Computed values

Crystal; Symmetry; System; Functional; Mean nearest-neighbor separation [Å]; Extent of the slab's atomic coordinates along the surface normal [Å]; Separation of the closest pair of atoms [Å]
monoclinic BiSbSeTe2; #8; (010) facet, slab thickness = 8.5 Å; PBE; 2.769; 11.43; 2.591